DFT results

| crystal | space group | system | method | magnetic moment [μB/atom] |
|---|---|---|---|---|
| Mn2Ni3Co | P2/m | keeping the CoNi3Al2 lattice | vdW-DF | 1.71 |
| HfFe5 | F-43m | +2.4% uniaxial strain along [110] | HSE06 | 2.05 |